First-principles data

Ni<sub>3</sub>Fe<sub>2</sub>VO<sub>8</sub> in R-3m was studied in PBE+U, where its formation energy equals -1.7 eV atom⁻¹.
C<sub>6</sub>H<sub>4</sub>BCl<sub>3</sub>N<sub>2</sub>Te in C2/m was studied in rVV10, where its formation energy equals -0.3 eV atom⁻¹.
Rh<sub>4</sub>CoSi<sub>2</sub> in R-3m was studied in r2SCAN, where its formation energy equals -0.6 eV atom⁻¹.
Within PBEsol, GePb<sub>3</sub> in Pmmn is found to have a formation energy of 0.3 eV atom⁻¹.